DFT results

Nb7O21Sr6 (R-3) by PBEsol+DMFT at 600 K, paramagnetic -> DMFT mass enhancement 1.18, γ_DMFT per f.u. 25.7 mJ/(mol K²), largest instantaneous local magnetic moment along one axis from DMFT 1.45 μ_B, max. long-lived local moment mz (DMFT, PM phase) 0.12 μ_B, band gap of the paramagnetic state from DMFT 0.0 eV
GeO9V3 (Cc) by the RPA on the spins' coupling (on r²SCAN+U's orbitals) (remark: too small to rank the orders) -> RPA energy difference ΔE = E(AFM) − E(FM) 0.0 meV per magnetic atom
B2Co3Y (P6/mmm) by GGA-PBEsol -> formation energy from the elements -0.56 eV atom⁻¹
Al3NiY10 (P6_3/mmc) by r²SCAN (remark: the magnetic order is undecided) -> largest local moment 0.15 μ_B, net magnetization 0.07 T, magnitude of the spin polarization at the Fermi level 9 %
CaCd3O4 (Cmmm) by r²SCAN -> formation energy from the elements -1.76 eV atom⁻¹
O6RuSr3 (P2_1/c) by r²SCAN -> ρ_calc 5.25 g/cm3, decomposition energy (negative if stable) 26 meV per atom, energy of cohesion 5.19 eV atom⁻¹
MnW (Pm-3m), double counting: fixed, bands: pbesol, kelvin: 600 by PBEsol+DMFT at 600 K with a fixed double counting -> DMFT magnetic-ion character of the band-edge states (lesser of the two edge values, 0 if there is no gap or a broad band defines it) 0.00 %
half-Heusler GePdZr by HSE -> calculated lowest direct bandgap 1.70 eV, ρ_calc 7.85 g/cm3, decomposition energy (negative if stable) 120 meV per atom